Computed values

| compound | space group | case | functional | remark | ΘD (elastic) [K] | expt. |
|---|---|---|---|---|---|---|
| YIrGe2 | Cmcm | - | GGA-PBEsol | - | 238.9 | - |
| Hf₂S₃ | C2/m, no. 12 | - | GGA-PBEsol | - | 327.4 | - |
| NaLaCu₂I₆ | R3̄, no. 148 | - | GGA-PBEsol | - | 102.5 | - |
| Rb₂O | Pnma, no. 62 | - | r²SCAN | - | 180.8 | - |
| MgTlAlTe₄ | I4̄, no. 82 | - | r²SCAN | - | 168.2 | - |
| Cs3Au2I | P4/mmm | - | vdW-DF2 | - | 103.6 | - |
| Pd₂PtAuZn | Cmcm, no. 63 | - | GGA-PBEsol | - | 261.4 | - |
| RuPtNi₄Si₆ | Pmm2, no. 25 | - | GGA-PBEsol | - | 472.2 | - |
| HgMg2S2Se | P3m1 | - | GGA-PBEsol | - | 218.5 | - |
| HfPdCoGa | F4̄3m, no. 216 | - | r²SCAN | - | 304.4 | - |
| ScInTe₂ | R3̄m, no. 166 | - | r²SCAN | - | 212.7 | - |
| Hf₄Zr₂CoBi₂ | Amm2, no. 38 | - | GGA-PBEsol | - | 285.8 | - |
| Ga₄N₃P | Amm2, no. 38 | - | PET-OMat-S (machine-learned potential) | - | 525.3 | - |
| AuScO₂ | R3̄m, no. 166 | fixed AgScO₂ cell | PBEsol+U | - | 334.6 | - |
| Pt₃PdGe₄ | Pm, no. 6 | fixed Pt₃NiGe₄ cell | r²SCAN | - | 312.2 | - |
| Ti2WMoC4 | C2/m | - | GGA-PBEsol | - | 772.2 | - |
| Tl₂MnF₆ | P3̄m1, no. 164 | - | r²SCAN | - | 166.4 | - |
| ZnSbP | R3m, no. 160 | - | GGA-PBEsol | - | 263.7 | - |
| Nb₃Ru₅Cu₄ | Pmmm, no. 47 | - | r²SCAN | - | 426.4 | - |
| As₂S₃ | P2₁/m, no. 11 | - | SOGGA | - | 277.8 | As2S3 (amorphous): Debye temperature 171 K (from elastic constants, sound velocities) |
| ordered AlP₀.₆As₀.₄ | C2, no. 5 | - | GFN1-xTB (tight binding) | - | 411.6 | - |
| MgMnIrPt | F4̄3m, no. 216 | - | GGA-PBEsol | not the ground state | 326.7 | - |
| 4H-Ge | - | - | r²SCAN | - | 373.3 | Ge (phase not stated): Debye temperature 374 K (low-temperature value) |
| MgSnH6 | P312 | - | r²SCAN | - | 453.9 | - |